Computed values

| Formula | Symmetry | Functional | Remark | Highest optical phonon frequency at Γ [1/cm] |
|---|---|---|---|---|
| WMoRuPt | Ama2 | PBEsol | without LO-TO splitting | 256 |